According to r2SCAN+rVV10, the band of the rock of SiH3 bonded to Ge (2 modes per cell) at the reacting site after the step SiH4(g) → SiH3* + H* (at neighbouring atoms of two dimers in one row (bare Si and bare Ge)) on clean (2 × 1) Si(001) surface (2.4 nm² supercell) (remark: the product may have lower forms) has an intensity-weighted mean harmonic frequency of 509 cm⁻¹ and a harmonic frequency of the deuterated isotopologue (D replacing H) of 380 cm⁻¹. According to r2SCAN+rVV10, the band of the bend of OH bonded to Hf and Si (the lower in wavenumber of 2 such; one mode per cell) at the reacting site before the step Hf-O-H* + HfCl4 → Hf-O-HfCl3* + HCl (earlier: HfCl4 binds at O-H and loses Cl as HCl, then H2O replaces the grafted group's Cl with OH, releasing HCl (three times)) on alpha-cristobalite SiO2 (101) surface carrying 4.9 × 10¹⁴ single silanols/cm² (1.6 nm² supercell) (remark: such values missed their lab check in r2SCAN+rVV10; less sure, as it couples to atoms that were held) has a harmonic wavenumber of 522 cm⁻¹.